1. Y4ZnGa3 [Imm2], (100) surface, 7.9 Å film: r²SCAN DOS near EF (about ±0.2 eV) 0.698 states/eV per atom
2. rhombohedral V₂CS(112̄0) [R3̄m, no. 166], film 4.6 angstroms in thickness: HSE DOS near EF (about ±0.2 eV) 0.361 states/eV per atom
3. XA-type Fe₂CoSi(110), film 5.9 angstroms in thickness: BEEF-vdW DOS near EF (about ±0.2 eV) 0.797 states/eV per atom, spin polarization near the Fermi level -28.48 %, largest local spin magnetic moment μ_spin 2.692 μ_B
4. orthorhombic BaNiGa₂(001) [Cmcm, no. 63], film 3.5 angstroms in thickness: r²SCAN+rVV10 DOS near EF (about ±0.2 eV) 0.858 states/eV per atom
5. tetragonal Y₅Ir₄Ni(110) [P4/mmm, no. 123], film 7.1 angstroms in thickness: BLYP DOS near EF (about ±0.2 eV) 0.593 states/eV per atom
6. orthorhombic TaNb₂Si₆(001) [C222, no. 21], film 19.7 angstroms in thickness: r²SCAN DOS near EF (about ±0.2 eV) 0.497 states/eV per atom
7. monoclinic ZrNbNiP(010) [P2₁/m, no. 11], film 3.6 angstroms in thickness: DFT-LDA DOS near EF (about ±0.2 eV) 0.846 states/eV per atom
8. monoclinic Sr₄IrPd(001) [C2/c, no. 15], film 9.6 angstroms in thickness: GGA-PBEsol DOS near EF (about ±0.2 eV) 0.719 states/eV per atom
9. SrIn₂Bi, (100)-oriented slab, roughly 10 angstroms thick, using the ordered phase's crystallographic axes, outermost indium atoms replaced by thallium: DFT-LDA (remark: doubtful) DOS near EF (about ±0.2 eV) 0.402 states/eV per atom
10. VZrCN [R-3m], (11-20) surface, 6.2 Å film: DFT-LDA DOS near EF (about ±0.2 eV) 0.590 states/eV per atom
11. tetragonal TaNb₂CrN₂(100) [P4/nmm, no. 129], film 9.2 angstroms in thickness: GGA-PBEsol DOS near EF (about ±0.2 eV) 0.655 states/eV per atom
12. orthorhombic Hf₃GaN(110) [Cmcm, no. 63], film 6.4 angstroms in thickness: GGA-PBEsol DOS near EF (about ±0.2 eV) 0.958 states/eV per atom
13. cubic MgAu₂Sn(110) [Fm3̄m, no. 225], film 9.5 angstroms in thickness: HSE DOS near EF (about ±0.2 eV) 0.304 states/eV per atom
14. rhombohedral Au₂AgZn(112̄0) [R3̄m, no. 166], film 4.3 angstroms in thickness: DFT-LDA (remark: doubtful) DOS near EF (about ±0.2 eV) 0.461 states/eV per atom
15. Ta₄Ga₂C, (100)-oriented slab, approximately 7 Å thick, indexed in the unit cell of the ordered structure: r²SCAN DOS near EF (about ±0.2 eV) 0.570 states/eV per atom
16. rhombohedral Ti₂InN(112̄0) [R3̄m, no. 166], film 7.7 angstroms in thickness: HSE DOS near EF (about ±0.2 eV) 0.473 states/eV per atom
17. Co3PtPd [R3m], (11-20) surface, 7.9 Å film: r²SCAN DOS near EF (about ±0.2 eV) 0.792 states/eV per atom, spin polarization near the Fermi level -64.81 %, largest local spin magnetic moment μ_spin 2.198 μ_B
18. Ti5Zn2Al [I4/mmm], (100) surface, 5.9 Å film: HSE DOS near EF (about ±0.2 eV) 0.744 states/eV per atom
19. trigonal Ni₂AuCuSn₄ [P3̄m1, no. 164]: r²SCAN DOS near EF (about ±0.2 eV) 0.403 states/eV per atom
20. monoclinic Sc₅NO₅(100) [C2/m, no. 12], film 14.0 angstroms in thickness: GGA-PBEsol DOS near EF (about ±0.2 eV) 0.378 states/eV per atom
21. Hf2CSe [R3m]: GGA-PBEsol DOS near EF (about ±0.2 eV) 0.121 states/eV per atom, isotropic shear modulus μ (Hill approximation) 126.8 GPa, polycrystalline Young's modulus (Hill) 306.3 GPa, C11 322.4 GPa, C12 80.12 GPa, C13 108.3 GPa
22. cubic TaTcIrAl(110) [F4̄3m, no. 216], film 13.1 angstroms in thickness: TASK DOS near EF (about ±0.2 eV) 0.331 states/eV per atom
23. tetragonal Nb₅Mo₄Ru(101) [P4/mmm, no. 123], film 12.5 angstroms in thickness: HSE DOS near EF (about ±0.2 eV) 0.597 states/eV per atom
24. hexagonal MoRu₂Co(112̄0) [P6̄m2, no. 187], film 8.1 angstroms in thickness: HSE DOS near EF (about ±0.2 eV) 0.487 states/eV per atom, spin polarization near the Fermi level 0.45 %, largest local spin magnetic moment μ_spin 2.344 μ_B
25. orthorhombic La₂CoPtGe₄(010) [Amm2, no. 38], film 8.6 angstroms in thickness: GGA-PBEsol DOS near EF (about ±0.2 eV) 0.592 states/eV per atom
26. orthorhombic Mg₃PdCu(100) [Cmcm, no. 63], film 4.5 angstroms in thickness: HSE (remark: doubtful) DOS near EF (about ±0.2 eV) 0.437 states/eV per atom
27. orthorhombic Ag₇Cu(100) [Cmmm, no. 65], film 11.7 angstroms in thickness: GGA-PBEsol DOS near EF (about ±0.2 eV) 0.276 states/eV per atom
28. TaMoB, (001)-oriented slab, roughly 8 angstroms thick, using the ordered phase's crystallographic axes, outermost molybdenum atoms replaced by tungsten: GGA-PBEsol DOS near EF (about ±0.2 eV) 0.713 states/eV per atom
29. rhombohedral TaMo₇(101̄0) [R3̄m, no. 166], film 5.1 angstroms in thickness: HSE DOS near EF (about ±0.2 eV) 0.687 states/eV per atom
30. MoAl [P4/nmm], (100) surface, 4.8 Å film: r²SCAN+SOC DOS near EF (about ±0.2 eV) 0.800 states/eV per atom
31. cubic Fe₃As(111) [Pm3̄m, no. 221], film 8.3 angstroms in thickness: GGA-PBEsol DOS near EF (about ±0.2 eV) 0.959 states/eV per atom, spin polarization near the Fermi level -8.26 %, largest local spin magnetic moment μ_spin 2.309 μ_B, MAE per atom (> 0 for easy axis) 0.027 meV/atom, areal magnetocrystalline anisotropy energy density of the film (easy axis positive) 0.314 mJ/m², orbital magnetic moment of the most magnetic element 0.054 μ_B
32. Y3Pd2Al [P4/mmm]: r²SCAN DOS near EF (about ±0.2 eV) 0.565 states/eV per atom